{"formula": "RbPu2Br5", "sg": "I4/mcm", "xc": "r²SCAN+rVV10", "first-neighbor distance r(Pu–Br) [Å]": 3.05, "first-neighbor distance r(Rb–Br) [Å]": 3.52}